{"formula": "Mn3Ir4Ga", "sg": "No. 47", "xc": "PBEsol", "remark": "doubtful", "mean density of states in a window of roughly ±0.2 eV centred on EF [states/eV per atom]": 0.592, "DOS spin polarization near EF [%]": 0.32, "shear modulus (VRH average) [GPa]": 135.3, "Hill-averaged Young's modulus [GPa]": 345.1, "largest single-site spin moment (m_max) [μ_B]": 2.885, "Hill-averaged Poisson ratio": 0.275}
{"formula": "hcp copper", "sg": "No. 194", "xc": "SCAN", "mean density of states in a window of roughly ±0.2 eV centred on EF [states/eV per atom]": 0.313, "mean carrier speed at the Fermi energy [10⁵ m/s]": 9.979}
{"formula": "Lu2C", "sg": "No. 166", "xc": "HSE06", "mean density of states in a window of roughly ±0.2 eV centred on EF [states/eV per atom]": 0.295, "mean carrier speed at the Fermi energy [10⁵ m/s]": 2.127, "shear modulus (VRH average) [GPa]": 50.39, "Hill-averaged Young's modulus [GPa]": 124.6, "elastic constant C11 [GPa]": 199.6, "elastic constant C12 [GPa]": 45.24}
{"formula": "NiAuPd3Al", "sg": "P-6m2", "case": "on the lattice of NiAuPd3In", "xc": "HSE06", "mean density of states in a window of roughly ±0.2 eV centred on EF [states/eV per atom]": 0.276}
{"formula": "ScHfP", "sg": "No. 129", "xc": "HSEsol", "mean density of states in a window of roughly ±0.2 eV centred on EF [states/eV per atom]": 0.567}
{"formula": "WC-type molybdenum monocarbide", "xc": "LDA", "mean density of states in a window of roughly ±0.2 eV centred on EF [states/eV per atom]": 0.209, "mean carrier speed at the Fermi energy [10⁵ m/s]": 5.802}
{"formula": "CaPt3B", "sg": "No. 99", "xc": "AM05", "mean density of states in a window of roughly ±0.2 eV centred on EF [states/eV per atom]": 0.336}
{"formula": "PtCo2CuRuAl5", "sg": "No. 8", "case": "uniaxial strain ε = -3% along [010]", "xc": "r2SCAN", "mean density of states in a window of roughly ±0.2 eV centred on EF [states/eV per atom]": 0.525, "strain energy per atom [meV/atom]": 8.483, "uniaxial normal stress (compression negative) [GPa]": -6.256}
{"formula": "NbPt2SSe5", "sg": "No. 156", "xc": "r2SCAN", "mean density of states in a window of roughly ±0.2 eV centred on EF [states/eV per atom]": 0.275}
{"formula": "Co2OS", "sg": "Pmmn", "case": "on the lattice of Mg2OS", "xc": "PBEsol", "mean density of states in a window of roughly ±0.2 eV centred on EF [states/eV per atom]": 1.368, "DOS spin polarization near EF [%]": -62.84, "largest single-site spin moment (m_max) [μ_B]": 1.981}
{"formula": "Cu2V2Se3S3", "sg": "No. 6", "case": "uniaxial strain ε = -1.5% along [001]", "xc": "r²SCAN+D3(BJ)", "mean density of states in a window of roughly ±0.2 eV centred on EF [states/eV per atom]": 0.532, "strain energy per atom [meV/atom]": 1.121, "uniaxial normal stress (compression negative) [GPa]": -1.401}
{"formula": "CuGe2SSe2", "sg": "Imm2", "xc": "HSE06", "mean density of states in a window of roughly ±0.2 eV centred on EF [states/eV per atom]": 0.246}
{"formula": "TaIr2Co", "sg": "Amm2", "xc": "HSE06", "mean density of states in a window of roughly ±0.2 eV centred on EF [states/eV per atom]": 0.288}
{"formula": "Sc2TaC2", "sg": "No. 15", "case": "-3% equibiaxial strain in (001)", "xc": "r²SCAN+SOC", "mean density of states in a window of roughly ±0.2 eV centred on EF [states/eV per atom]": 0.328, "strain energy per atom [meV/atom]": 29.45, "mean in-plane stress (negative in compression) [GPa]": -11.41}
{"formula": "LaRuPbSi", "sg": "No. 11", "case": "uniaxial strain ε = +2% along [010]", "xc": "r²SCAN+SOC", "mean density of states in a window of roughly ±0.2 eV centred on EF [states/eV per atom]": 0.373}
{"formula": "BaZnSi", "sg": "P63/mmc", "xc": "r2SCAN", "mean density of states in a window of roughly ±0.2 eV centred on EF [states/eV per atom]": 0.244}
{"formula": "epsilon-Fe2N-type ditungsten carbide", "xc": "LDA", "mean density of states in a window of roughly ±0.2 eV centred on EF [states/eV per atom]": 0.543}
{"formula": "Pb2Sn2MgS5", "sg": "No. 160", "case": "at a pressure of 8 GPa", "xc": "r2SCAN", "mean density of states in a window of roughly ±0.2 eV centred on EF [states/eV per atom]": 0.038}
{"formula": "Fe4Ir2GaGe", "sg": "P-4m2", "xc": "vdW-DF-cx", "mean density of states in a window of roughly ±0.2 eV centred on EF [states/eV per atom]": 0.558, "DOS spin polarization near EF [%]": -27.28, "largest single-site spin moment (m_max) [μ_B]": 2.766}
{"formula": "zinc peroxide", "sg": "No. 136", "xc": "TPSS", "mean density of states in a window of roughly ±0.2 eV centred on EF [states/eV per atom]": 0.830}
{"formula": "Nb5Ag3", "sg": "C2/m", "xc": "PBEsol", "mean density of states in a window of roughly ±0.2 eV centred on EF [states/eV per atom]": 0.850}
{"formula": "Pt2Ag3", "sg": "I4/mmm", "xc": "HSE06", "mean density of states in a window of roughly ±0.2 eV centred on EF [states/eV per atom]": 0.306, "shear modulus (VRH average) [GPa]": 43.99, "Hill-averaged Young's modulus [GPa]": 119.8, "elastic constant C11 [GPa]": 243.6, "elastic constant C12 [GPa]": 81.39, "elastic constant C13 [GPa]": 118.7}
{"formula": "CrN", "sg": "P-6m2", "xc": "LDA", "mean density of states in a window of roughly ±0.2 eV centred on EF [states/eV per atom]": 0.689, "mean carrier speed at the Fermi energy [10⁵ m/s]": 3.349}
{"formula": "Ru5Ir", "sg": "No. 65", "xc": "vdW-DF", "mean density of states in a window of roughly ±0.2 eV centred on EF [states/eV per atom]": 0.997}